transition-state theory on RPBE//r²SCAN+rVV10 run on Cl-covered Si(110), reaction GeH4(g) + Cl* → H* + GeH3Cl(g) (exchange with a surface group; the two bonds swap partners) at a surface Si atom, 1.25 nm² cell (remark: not checked against measurements; includes the strain of a crowded layer) finished: base-10 logarithm of the per-site rate (s⁻¹, per free site) of barrier crossing from the gas at 1 Torr and 400 °C = -20.4, base-10 logarithm of the per-site rate (s⁻¹, per free site) of barrier crossing from the gas at 1 Torr and 600 °C = -15.1, base-10 logarithm of the per-site rate (s⁻¹, per free site) of barrier crossing from the gas at 1 Torr and 800 °C = -11.7, base-10 logarithm of the per-site rate (s⁻¹, per free site) of barrier crossing from the gas at 1 Torr and 1000 °C = -9.4